Computed values

compound, space group, method, ΔE_mix vs. Pnma Y₂O₃ and Pnma La₂O₃ [meV atom⁻¹]
orthorhombic LaYO₃, "Pmn2₁, #31", r²SCAN, 37.34